{"compound": "C10H6Br2AgI4N2", "space_group": "P-1", "method": "r2SCAN+D3(BJ)", "remark": "doubtful: a missing or small moment may come from starting with too little spin, or none", "ΔE_f [eV/atom]": -0.02}
{"compound": "La5Ge4", "space_group": "C2/m", "method": "PBEsol", "ΔE_f [eV/atom]": -0.80}
{"compound": "Ag6Au2In", "space_group": "#71", "method": "HSE06", "ΔE_f [eV/atom]": -0.08}
{"compound": "Ba2Cu2PBiO", "space_group": "#8", "method": "SevenNet-0 (machine-learned potential)", "ΔE_f [eV/atom]": -0.97}
{"compound": "Ge3SiC6", "space_group": "R3m", "method": "TPSS", "remark": "doubtful: it includes the strain energy of another functional's geometry", "ΔE_f [eV/atom]": 0.79}
{"compound": "KBaP", "space_group": "#216", "method": "LDA", "ΔE_f [eV/atom]": -0.73}
{"compound": "Al2In2NPAs2", "space_group": "#38", "method": "PET-OMAD-S (machine-learned potential)", "ΔE_f [eV/atom]": -0.27}
{"compound": "Ta3Al4", "space_group": "#71", "method": "rev-vdW-DF2", "remark": "doubtful: it includes the strain energy of another functional's geometry", "ΔE_f [eV/atom]": -0.16}
{"compound": "ZnSc2SnN4", "space_group": "Pm", "method": "PET-OMAD-S (machine-learned potential)", "ΔE_f [eV/atom]": -0.90}
{"compound": "BaAl2ZrO6", "space_group": "#14", "method": "MACE-MPA-0 (machine-learned potential)", "ΔE_f [eV/atom]": -3.15}
{"compound": "LaLu2TaO7", "space_group": "#63", "method": "MACE-MPA-0 (machine-learned potential)", "ΔE_f [eV/atom]": -3.64}
{"compound": "InB5P3As3", "space_group": "Cm", "method": "BEEF-vdW", "ΔE_f [eV/atom]": 0.03}
{"compound": "Ti4CdSiC2", "space_group": "#187", "method": "MS-PBEl", "remark": "doubtful: it includes the strain energy of another functional's geometry", "ΔE_f [eV/atom]": -0.71}
{"compound": "Ni2SSe", "space_group": "#119", "method": "PBEsol", "ΔE_f [eV/atom]": -0.25}
{"compound": "Au3Ge", "space_group": "#59", "method": "AM05", "ΔE_f [eV/atom]": 0.03}
{"compound": "Ca2Ge4Se3S3", "space_group": "#10", "method": "r2SCAN", "ΔE_f [eV/atom]": -0.83}
{"compound": "Pb2Bi2S3Po2", "space_group": "P-3m1", "method": "mBEEF", "remark": "doubtful: it includes the strain energy of another functional's geometry", "ΔE_f [eV/atom]": -0.33}
{"compound": "Rb2GeCl4", "space_group": "#12", "method": "PBEsol", "ΔE_f [eV/atom]": -1.50}
{"compound": "BaAg2GeSi", "space_group": "I4mm", "method": "r2SCAN", "ΔE_f [eV/atom]": -0.32}
{"compound": "Cr4Al", "space_group": "#87", "method": "r2SCAN", "remark": "doubtful: the reference from which the result counts may be unsound", "ΔE_f [eV/atom]": 0.13}
{"compound": "CsMg2Cd2As3", "space_group": "#115", "method": "rSCAN", "remark": "doubtful: it includes the strain energy of another functional's geometry", "ΔE_f [eV/atom]": -0.59}
{"compound": "AuAlSnSe4", "space_group": "I-4", "method": "MS2", "ΔE_f [eV/atom]": -0.44}
{"compound": "NaLiRu2Se6", "space_group": "#5", "method": "revTPSS", "remark": "doubtful: it includes the strain energy of another functional's geometry", "ΔE_f [eV/atom]": -0.43}
{"compound": "Ti3Nb3CN5", "space_group": "#156", "method": "PBEsol", "ΔE_f [eV/atom]": -1.45}
{"compound": "C2H4P4", "space_group": "#9", "method": "HSE06+D3(BJ)", "remark": "doubtful: it includes the strain energy of another functional's geometry", "ΔE_f [eV/atom]": 0.18}
{"compound": "TaPtS3Se", "space_group": "#156", "method": "LDA", "remark": "doubtful: it includes the strain energy of another functional's geometry", "ΔE_f [eV/atom]": -0.75}
{"compound": "MgMoSe4", "space_group": "P2/c", "method": "r2SCAN", "ΔE_f [eV/atom]": -0.56}
{"compound": "In2TeSe", "space_group": "#69", "method": "PBEsol", "ΔE_f [eV/atom]": -0.32}
{"compound": "Co2Sn3", "space_group": "#167", "method": "PET-OMat-S (machine-learned potential)", "ΔE_f [eV/atom]": -0.02}
{"compound": "Zr2TaCu3", "space_group": "#123", "method": "r2SCAN", "remark": "doubtful: the cells may be in different spin or electronic states, so their differences needn't come from the stated change", "ΔE_f [eV/atom]": 0.00}
{"compound": "NiIn2S4", "space_group": "#82", "method": "PBEsol", "ΔE_f [eV/atom]": -0.41}
{"compound": "In3AlNAs3", "space_group": "#160", "method": "PBEsol", "ΔE_f [eV/atom]": 0.00}